Calculated properties

In the lab, CdTe (P63mc) shows a = 4.57, c = 7.47 Å (wurtzite, 298 K) and a density of 5.9 g/cm³ (wurtzite, 300 K). r2SCAN predicts that wurtzite CdTe has a cell length a of 4.631 Å, a cell length c of 7.597 Å, a crystallographic density D_x of 5.648 g/cm^3, an average nearest-neighbor distance of 2.839 Å and a mean bond length at the Te site for 4-fold coordination of 2.840 Å.
Measurements on unstrained PbNb2O6 (phase not stated) find a density of 6.6 g/cm³ (298 K). HSE06 predicts that PbNb2O6 [C2/m, No. 12] ((001) in-plane biaxial strain of -1.5%) has a cell length a of 9.858 Å, a unit-cell edge length b of 3.796 Å, a cell length c of 7.643 Å, a crystallographic density D_x of 6.168 g/cm^3, an average nearest-neighbor distance of 1.929 Å and a shortest Pb nearest-neighbour distance of 2.540 Å.